Compound; Symmetry; System; Theory; Remark; Magnetization M [μB per atom]; expt.
Cr2ZnGa; I4/mmm; -; r²SCAN; doubtful; 0.00; -
GdCoPbSi2; Aem2; at 5 GPa; PBEsol; -; 1.37; -
FeCo2Pt5; Imma; -; PBEsol; -; 1.07; -
NaCrF6; Fm-3m; at the lattice parameters of NaMoF6; PBEsol; -; 0.12; -
MnRh5Cu2; I4/mmm; under biaxial strain of +0.8% in the (100) plane; PBEsol; -; 0.23; -
SrPtNi4; P-6m2; -; PBEsol+SOC; -; 0.24; -
CrI3; Pm-3m; -; LDA+SOC; -; 1.05; CrI3 (phase not stated): saturation moment per atom 0.775 μB (approximate)
Co4NiCu; P3m1; -; r²SCAN; -; 1.30; -
K2NiBr4; I4/mmm; -; HSE06; -; 0.29; -
CdCoF5; Immm; spins antiparallel between neighbouring (001) planes; N12; -; 0.00; -
SrFeCr2O8; P-3m1; +2% uniaxial strain along [11-20]; HSE12s; -; 0.33; -
VAu4; C2/m; under biaxial strain of -1.6% in the (001) plane; PBEsol; -; 0.00; unstrained VAu4 (Ni4Mo type, I4/m): saturation moment per atom 0.184 μB
Sr2Fe2OSe2F2; I4/mmm; FM; LDA; -; 0.83; -
Mg2MnAs2O8; P-1; -; AM05; -; 0.38; -
MnFe2Ni5; Cmmm; -; vdW-DF-C09; -; 1.36; -
TaFePt2; I4/mmm; 120° magnetic spiral; WC; -; 0.00; -